Simulation summary

Within HSE, Sr on Hf's site next to W on Hf's site in HfZrO4 (Pc) (polar orthorhombic phase, Hf and Zr in alternate (001) planes, charge -2, spin 1, about C1 symmetry, nucleus: Sr with 8 O at 2.26 to 3.02 Å, part of the defect, 3.71 Å from the atom with the most spin) is found to have a quadrupole coupling eQVzz/h of ⁸⁷Sr of 45.1 MHz, a field-gradient asymmetry η of 0.89, a net spin on the atom (in its Voronoi cell) of 0.002 electrons and a net d spin on the atom (in its PAW sphere) of 0.002 electrons. Within PBEsol on HSE06 geometries, a defect pair of niobium substituting for hafnium and strontium substituting for hafnium in monoclinic HfO2 (P2_1/c) (charge -2, spin 1/2, about C1 symmetry, nucleus: Sr with 7 O at 2.29 to 2.47 Å, part of the defect, 3.31 Å from the atom with the most spin) is found to have a quadrupole coupling eQVzz/h of ⁸⁷Sr of 38.5 MHz and a net spin on the atom (in its Voronoi cell) of 0.001 electrons. A defect pair of nitrogen substituting for oxygen and strontium substituting for lanthanum in hexagonal La2O3 (P-3m1) (charge +3, spin 1/2, on the O site with 4 La at a mean 2.39 Å, about C1 symmetry, nucleus: Sr with 7 O at 2.42 to 2.86 Å and 1 N at 2.66 Å, part of the defect, 2.66 Å from the atom with the most spin) was studied in DD-PBE0 on HSE06 geometries (remark: the sign means little, as η is near 1), where its quadrupole coupling eQVzz/h of ⁸⁷Sr equals 25.5 MHz. Osmium substituting for titanium in tetragonal SrTiO3 (I4/mcm) (charge +2, spin 1, about C1 symmetry, nucleus: Sr with 12 O at 2.66 to 2.88 Å, 3.42 Å from the atom with the most spin, mean of 2 alike) was studied in HSE (remark: some of the distortion may be the host's own), where its quadrupole coupling eQVzz/h of ⁸⁷Sr equals 9.67 MHz, its field-gradient asymmetry η equals 0.43 and its net spin on the atom (in its Voronoi cell) equals 0.001 electrons.